* Ba$_{2}$Cu$_{6}$GaSi (space group R$\bar{3}$m, rhombohedral): r²SCAN plasma frequency 3.24 eV, rms Fermi velocity 4.12 ×10⁵ m/s, resistivity times mean free path 20.9 ×10⁻¹⁶ Ω m², lowest plasma frequency 2.40 eV, highest plasma frequency 3.58 eV, resistivity times mean free path along best axis 17.5 ×10⁻¹⁶ Ω m²
* SrMg$_{5}$Si$_{3}$ (space group Cmcm, orthorhombic): r²SCAN plasma frequency 0.62 eV, rms Fermi velocity 2.87 ×10⁵ m/s, resistivity times mean free path 388 ×10⁻¹⁶ Ω m², lowest plasma frequency 0.47 eV, highest plasma frequency 0.78 eV, resistivity times mean free path along best axis 257 ×10⁻¹⁶ Ω m²
* Sc$_{2}$CuSb (space group Amm2, orthorhombic): r²SCAN plasma frequency 3.04 eV, rms Fermi velocity 3.30 ×10⁵ m/s, resistivity times mean free path 18.5 ×10⁻¹⁶ Ω m², lowest plasma frequency 2.51 eV, highest plasma frequency 3.34 eV, resistivity times mean free path along best axis 15.6 ×10⁻¹⁶ Ω m²
* MgPd$_{3}$Pt$_{2}$ (space group P2$_{1}$/m, monoclinic): r²SCAN plasma frequency 4.90 eV, rms Fermi velocity 3.98 ×10⁵ m/s, resistivity times mean free path 9.37 ×10⁻¹⁶ Ω m², lowest plasma frequency 3.54 eV, highest plasma frequency 6.28 eV, resistivity times mean free path along best axis 6.15 ×10⁻¹⁶ Ω m²
* Ag5Al (space group P2/m): r²SCAN plasma frequency 7.43 eV, rms Fermi velocity 11.7 ×10⁵ m/s, resistivity times mean free path 10.9 ×10⁻¹⁶ Ω m², lowest plasma frequency 7.10 eV, highest plasma frequency 7.70 eV, resistivity times mean free path along best axis 10.5 ×10⁻¹⁶ Ω m²
* Y$_{2}$NiRuZn (space group Imm2, orthorhombic): r²SCAN plasma frequency 3.48 eV, rms Fermi velocity 3.68 ×10⁵ m/s, resistivity times mean free path 16.2 ×10⁻¹⁶ Ω m², lowest plasma frequency 3.12 eV, highest plasma frequency 4.02 eV, resistivity times mean free path along best axis 11.9 ×10⁻¹⁶ Ω m²
* CuSc$_{2}$SeS$_{3}$ (space group R$\bar{3}$m, rhombohedral): r²SCAN plasma frequency 2.64 eV, rms Fermi velocity 3.61 ×10⁵ m/s, resistivity times mean free path 27.0 ×10⁻¹⁶ Ω m², lowest plasma frequency 2.54 eV, highest plasma frequency 2.69 eV, resistivity times mean free path along best axis 26.1 ×10⁻¹⁶ Ω m²
* Ca$_{2}$Ir$_{2}$GaSn$_{3}$ (space group Cm, monoclinic): r²SCAN plasma frequency 4.29 eV, rms Fermi velocity 6.15 ×10⁵ m/s, resistivity times mean free path 17.3 ×10⁻¹⁶ Ω m², lowest plasma frequency 3.50 eV, highest plasma frequency 5.15 eV, resistivity times mean free path along best axis 12.4 ×10⁻¹⁶ Ω m²
* NiRh2Cu (space group P4mm): r²SCAN plasma frequency 5.21 eV, rms Fermi velocity 3.52 ×10⁵ m/s, resistivity times mean free path 7.05 ×10⁻¹⁶ Ω m², lowest plasma frequency 4.60 eV, highest plasma frequency 5.49 eV, resistivity times mean free path along best axis 6.35 ×10⁻¹⁶ Ω m²
* Sr2AuGa4Al3 (space group P-4m2): r²SCAN plasma frequency 4.60 eV, rms Fermi velocity 7.52 ×10⁵ m/s, resistivity times mean free path 18.5 ×10⁻¹⁶ Ω m², lowest plasma frequency 3.27 eV, highest plasma frequency 5.13 eV, resistivity times mean free path along best axis 15.6 ×10⁻¹⁶ Ω m²
* YNbAsO (space group P4/nmm): r²SCAN plasma frequency 3.22 eV, rms Fermi velocity 4.16 ×10⁵ m/s, resistivity times mean free path 27.1 ×10⁻¹⁶ Ω m², lowest plasma frequency 0.24 eV, highest plasma frequency 3.94 eV, resistivity times mean free path along best axis 18.2 ×10⁻¹⁶ Ω m²
* Y$_{2}$Pt$_{3}$Zn (space group Fmmm, orthorhombic): r²SCAN plasma frequency 3.72 eV, rms Fermi velocity 4.06 ×10⁵ m/s, resistivity times mean free path 16.4 ×10⁻¹⁶ Ω m², lowest plasma frequency 3.36 eV, highest plasma frequency 4.17 eV, resistivity times mean free path along best axis 12.8 ×10⁻¹⁶ Ω m²
* Y$_{4}$RhSb (space group P2$_{1}$/m, monoclinic): r²SCAN plasma frequency 1.82 eV, rms Fermi velocity 2.11 ×10⁵ m/s, resistivity times mean free path 33.7 ×10⁻¹⁶ Ω m², lowest plasma frequency 1.37 eV, highest plasma frequency 2.02 eV, resistivity times mean free path along best axis 27.0 ×10⁻¹⁶ Ω m²
* SrMnCoAs2 (space group I-4m2): r²SCAN plasma frequency 0.66 eV, rms Fermi velocity 1.62 ×10⁵ m/s, resistivity times mean free path 222 ×10⁻¹⁶ Ω m², lowest plasma frequency 0.59 eV, highest plasma frequency 0.78 eV, resistivity times mean free path along best axis 209 ×10⁻¹⁶ Ω m²
* Tl2MnBr4Cl (space group P4/mmm): r2SCAN+U+rVV10 plasma frequency 1.65 eV, rms Fermi velocity 4.55 ×10⁵ m/s, resistivity times mean free path 83.5 ×10⁻¹⁶ Ω m², lowest plasma frequency 1.54 eV, highest plasma frequency 1.85 eV, resistivity times mean free path along best axis 71.3 ×10⁻¹⁶ Ω m²
* Hf$_{3}$Cu$_{2}$Al$_{7}$ (space group R$\bar{3}$m, rhombohedral): r²SCAN plasma frequency 3.18 eV, rms Fermi velocity 3.93 ×10⁵ m/s, resistivity times mean free path 21.2 ×10⁻¹⁶ Ω m², lowest plasma frequency 2.84 eV, highest plasma frequency 3.34 eV, resistivity times mean free path along best axis 19.0 ×10⁻¹⁶ Ω m²